Simulation summary

We ran r2SCAN on Ni3RuSi4 in No. 6 and found that its plasma frequency is 3.56 eV, its rms Fermi velocity ⟨v_F²⟩^(1/2) is 5.46 ×10⁵ m/s, its product of resistivity and mean free path is 22.2 ×10⁻¹⁶ Ω m², its min. plasma freq. is 2.14 eV, its maximum plasma energy ħω_p is 4.72 eV and its figure of merit ρλ along the optimal transport axis is 12.3 ×10⁻¹⁶ Ω m².

We ran r2SCAN on MgPtZn2 in I4/mmm and found that its plasma frequency is 6.79 eV, its rms Fermi velocity ⟨v_F²⟩^(1/2) is 11.0 ×10⁵ m/s, its product of resistivity and mean free path is 12.1 ×10⁻¹⁶ Ω m², its min. plasma freq. is 5.39 eV, its maximum plasma energy ħω_p is 7.39 eV and its figure of merit ρλ along the optimal transport axis is 10.8 ×10⁻¹⁶ Ω m².

We ran r2SCAN on Ti2Fe2Ir2InGa in P-4m2 and found that its plasma frequency is 2.82 eV, its rms Fermi velocity ⟨v_F²⟩^(1/2) is 3.64 ×10⁵ m/s, its product of resistivity and mean free path is 24.3 ×10⁻¹⁶ Ω m², its min. plasma freq. is 2.69 eV, its maximum plasma energy ħω_p is 3.08 eV and its figure of merit ρλ along the optimal transport axis is 20.7 ×10⁻¹⁶ Ω m².

When YbAu2 in I4/mmm is calculated with r2SCAN, the plasma frequency is 3.12 eV, the rms Fermi velocity ⟨v_F²⟩^(1/2) is 2.10 ×10⁵ m/s, the product of resistivity and mean free path is 14.7 ×10⁻¹⁶ Ω m², the min. plasma freq. is 2.96 eV, the maximum plasma energy ħω_p is 3.40 eV and the figure of merit ρλ along the optimal transport axis is 12.9 ×10⁻¹⁶ Ω m².

When ZnGa4Al7 in No. 164 is calculated with r2SCAN, the plasma frequency is 10.33 eV, the rms Fermi velocity ⟨v_F²⟩^(1/2) is 13.5 ×10⁵ m/s, the product of resistivity and mean free path is 6.58 ×10⁻¹⁶ Ω m², the min. plasma freq. is 10.21 eV, the maximum plasma energy ħω_p is 10.39 eV and the figure of merit ρλ along the optimal transport axis is 6.35 ×10⁻¹⁶ Ω m².

When BaRh6B4 in No. 191 is calculated with r2SCAN, the plasma frequency is 4.42 eV, the rms Fermi velocity ⟨v_F²⟩^(1/2) is 6.70 ×10⁵ m/s, the product of resistivity and mean free path is 17.3 ×10⁻¹⁶ Ω m², the min. plasma freq. is 3.50 eV, the maximum plasma energy ħω_p is 5.84 eV and the figure of merit ρλ along the optimal transport axis is 10.6 ×10⁻¹⁶ Ω m².

We ran r2SCAN on ScZrPd2Zn2 in No. 164 and found that its plasma frequency is 4.21 eV, its rms Fermi velocity ⟨v_F²⟩^(1/2) is 4.22 ×10⁵ m/s, its product of resistivity and mean free path is 13.0 ×10⁻¹⁶ Ω m², its min. plasma freq. is 4.01 eV, its maximum plasma energy ħω_p is 4.31 eV and its figure of merit ρλ along the optimal transport axis is 12.4 ×10⁻¹⁶ Ω m².

We ran r2SCAN on LaPd5 in No. 65 and found that its plasma frequency is 3.76 eV, its rms Fermi velocity ⟨v_F²⟩^(1/2) is 5.11 ×10⁵ m/s, its product of resistivity and mean free path is 19.4 ×10⁻¹⁶ Ω m², its min. plasma freq. is 3.63 eV, its maximum plasma energy ħω_p is 3.92 eV and its figure of merit ρλ along the optimal transport axis is 17.7 ×10⁻¹⁶ Ω m².

When Sr2Ag3InGa4 in No. 115 is calculated with r2SCAN, the plasma frequency is 5.22 eV, the rms Fermi velocity ⟨v_F²⟩^(1/2) is 7.51 ×10⁵ m/s, the product of resistivity and mean free path is 13.9 ×10⁻¹⁶ Ω m², the min. plasma freq. is 4.01 eV, the maximum plasma energy ħω_p is 5.73 eV and the figure of merit ρλ along the optimal transport axis is 11.3 ×10⁻¹⁶ Ω m².

We ran r2SCAN on CoAuAl2 in No. 123 and found that its plasma frequency is 5.71 eV, its rms Fermi velocity ⟨v_F²⟩^(1/2) is 9.93 ×10⁵ m/s, its product of resistivity and mean free path is 15.4 ×10⁻¹⁶ Ω m², its min. plasma freq. is 3.48 eV, its maximum plasma energy ħω_p is 6.54 eV and its figure of merit ρλ along the optimal transport axis is 12.0 ×10⁻¹⁶ Ω m².

When La6PSe2S3 in No. 12 is calculated with r2SCAN+rVV10, the plasma frequency is 3.96 eV, the rms Fermi velocity ⟨v_F²⟩^(1/2) is 5.73 ×10⁵ m/s, the product of resistivity and mean free path is 19.0 ×10⁻¹⁶ Ω m², the min. plasma freq. is 3.63 eV, the maximum plasma energy ħω_p is 4.24 eV and the figure of merit ρλ along the optimal transport axis is 16.9 ×10⁻¹⁶ Ω m².

When Y2Ru2Al in No. 64 is calculated with r2SCAN, the plasma frequency is 3.09 eV, the rms Fermi velocity ⟨v_F²⟩^(1/2) is 3.44 ×10⁵ m/s, the product of resistivity and mean free path is 19.3 ×10⁻¹⁶ Ω m², the min. plasma freq. is 2.92 eV, the maximum plasma energy ħω_p is 3.29 eV and the figure of merit ρλ along the optimal transport axis is 16.1 ×10⁻¹⁶ Ω m².

When Mg3AgZn8 in No. 156 is calculated with r2SCAN, the plasma frequency is 5.46 eV, the rms Fermi velocity ⟨v_F²⟩^(1/2) is 8.75 ×10⁵ m/s, the product of resistivity and mean free path is 15.4 ×10⁻¹⁶ Ω m², the min. plasma freq. is 5.23 eV, the maximum plasma energy ħω_p is 5.90 eV and the figure of merit ρλ along the optimal transport axis is 13.5 ×10⁻¹⁶ Ω m².

When Yb5Au3 in No. 140 is calculated with r2SCAN, the plasma frequency is 2.21 eV, the rms Fermi velocity ⟨v_F²⟩^(1/2) is 2.36 ×10⁵ m/s, the product of resistivity and mean free path is 26.3 ×10⁻¹⁶ Ω m², the min. plasma freq. is 2.01 eV, the maximum plasma energy ħω_p is 2.30 eV and the figure of merit ρλ along the optimal transport axis is 24.5 ×10⁻¹⁶ Ω m².

We ran r2SCAN on Ca2Au15Sn2 in No. 166 and found that its plasma frequency is 4.26 eV, its rms Fermi velocity ⟨v_F²⟩^(1/2) is 6.38 ×10⁵ m/s, its product of resistivity and mean free path is 18.4 ×10⁻¹⁶ Ω m², its min. plasma freq. is 3.85 eV, its maximum plasma energy ħω_p is 5.00 eV and its figure of merit ρλ along the optimal transport axis is 14.4 ×10⁻¹⁶ Ω m².

When Y12Cu5In in No. 71 is calculated with r2SCAN, the plasma frequency is 1.50 eV, the rms Fermi velocity ⟨v_F²⟩^(1/2) is 1.71 ×10⁵ m/s, the product of resistivity and mean free path is 40.7 ×10⁻¹⁶ Ω m², the min. plasma freq. is 1.25 eV, the maximum plasma energy ħω_p is 1.72 eV and the figure of merit ρλ along the optimal transport axis is 31.2 ×10⁻¹⁶ Ω m².

When SrCu4Sb2 in P42/mnm is calculated with r2SCAN, the plasma frequency is 3.57 eV, the rms Fermi velocity ⟨v_F²⟩^(1/2) is 5.78 ×10⁵ m/s, the product of resistivity and mean free path is 24.0 ×10⁻¹⁶ Ω m², the min. plasma freq. is 3.18 eV, the maximum plasma energy ħω_p is 4.24 eV and the figure of merit ρλ along the optimal transport axis is 17.2 ×10⁻¹⁶ Ω m².

We ran r2SCAN on Sr2AgAl4Ge3 in No. 115 and found that its plasma frequency is 4.12 eV, its rms Fermi velocity ⟨v_F²⟩^(1/2) is 6.82 ×10⁵ m/s, its product of resistivity and mean free path is 22.8 ×10⁻¹⁶ Ω m², its min. plasma freq. is 1.36 eV, its maximum plasma energy ħω_p is 4.95 eV and its figure of merit ρλ along the optimal transport axis is 16.3 ×10⁻¹⁶ Ω m².

When Ca2LaS3 in No. 71 is calculated with r2SCAN, the plasma frequency is 3.56 eV, the rms Fermi velocity ⟨v_F²⟩^(1/2) is 5.99 ×10⁵ m/s, the product of resistivity and mean free path is 24.0 ×10⁻¹⁶ Ω m², the min. plasma freq. is 3.35 eV, the maximum plasma energy ħω_p is 3.67 eV and the figure of merit ρλ along the optimal transport axis is 22.4 ×10⁻¹⁶ Ω m².

When Y5Ir2Bi in No. 140 is calculated with r2SCAN, the plasma frequency is 2.29 eV, the rms Fermi velocity ⟨v_F²⟩^(1/2) is 2.58 ×10⁵ m/s, the product of resistivity and mean free path is 26.6 ×10⁻¹⁶ Ω m², the min. plasma freq. is 2.18 eV, the maximum plasma energy ħω_p is 2.34 eV and the figure of merit ρλ along the optimal transport axis is 26.5 ×10⁻¹⁶ Ω m².

We ran r2SCAN on Ac5TlAl5 in No. 187 and found that its plasma frequency is 2.28 eV, its rms Fermi velocity ⟨v_F²⟩^(1/2) is 3.04 ×10⁵ m/s and its product of resistivity and mean free path is 29.9 ×10⁻¹⁶ Ω m².

When VAl12 in No. 204 is calculated with r2SCAN, the plasma frequency is 4.09 eV, the rms Fermi velocity ⟨v_F²⟩^(1/2) is 5.14 ×10⁵ m/s, the product of resistivity and mean free path is 16.5 ×10⁻¹⁶ Ω m² and the current spin polarisation P is -8 %.

We ran r2SCAN on ScMg4 in No. 87 and found that its plasma frequency is 4.58 eV, its rms Fermi velocity ⟨v_F²⟩^(1/2) is 5.42 ×10⁵ m/s, its product of resistivity and mean free path is 13.7 ×10⁻¹⁶ Ω m², its min. plasma freq. is 4.54 eV, its maximum plasma energy ħω_p is 4.65 eV and its figure of merit ρλ along the optimal transport axis is 13.7 ×10⁻¹⁶ Ω m².

We ran r2SCAN on Na2PuTiSe4 in P2/m and found that its plasma frequency is 0.37 eV, its rms Fermi velocity ⟨v_F²⟩^(1/2) is 1.02 ×10⁵ m/s, its product of resistivity and mean free path is 410 ×10⁻¹⁶ Ω m², its min. plasma freq. is 0.10 eV, its maximum plasma energy ħω_p is 0.47 eV and its figure of merit ρλ along the optimal transport axis is 272 ×10⁻¹⁶ Ω m².